First-principles data

GaLaO4Sr (I4mm), biaxial ε_∥ = -1%, (100) plane by PBEsol => lattice parameter c 12.36 Å, theoretical density 6.569 g/cm^3, average nearest-neighbor distance 2.088 Å, distance from oxygen to the closest atom in its first coordination shell 1.906 Å, d_max from O to its first coordination shell 2.385 Å, out-of-plane strain ε_⊥ for the (100) orientation 0.847 % [lab value: unstrained GaLaO4Sr (K2NiF4 type, I4/mmm): density 6.388 g/cm³]
Pb2SnO4 (P42/mbc), +2.4% biaxial strain in the (100) plane by PBE => lattice parameter c 6.636 Å, theoretical density 7.608 g/cm^3, average nearest-neighbor distance 2.148 Å, distance from tin to the closest atom in its first coordination shell 2.075 Å, d_max from Sn to its first coordination shell 2.157 Å, out-of-plane strain ε_⊥ for the (100) orientation -3.659 % [lab value: unstrained Pb2SnO4 (PbPb2O4 type, P42/mbc): a = 8.74, c = 6.31 Å]
ordered Mo0.5W0.5N (P3m1), biaxial ε_∥ = +0.5%, (10-10) plane by PBE => lattice parameter c 23.06 Å, theoretical density 12.52 g/cm^3, average nearest-neighbor distance 2.183 Å, distance from nitrogen to the closest atom in its first coordination shell 2.174 Å, d_max from N to its first coordination shell 2.210 Å, out-of-plane strain ε_⊥ for the (10-10) orientation -0.351 %
CNTi2 (P4/mmm), uniaxial strain ε = -1% along [100] by PBEsol => lattice parameter c 4.255 Å, theoretical density 5.305 g/cm^3, average nearest-neighbor distance 2.116 Å, distance from titanium to the closest atom in its first coordination shell 2.116 Å, d_max from Ti to its first coordination shell 2.128 Å, mean transverse normal strain 0.215 %